First-principles data

* 4H-SiC, point defect H_i, 4H structure, charge state -1, defect density 1e20 cm^-3, orientationally averaged, electron-phonon scattering not included: HSE06 (partly with r²SCAN force constants) + T-matrix and Boltzmann transport (remark: the same calculation in r2SCAN missed its lab check on dopants that give free carriers; the defect's scattering is probably a little low) reduction of the lattice thermal conductivity at 300 K 38 %, added thermal resistivity at 300 K 1.3 m K/kW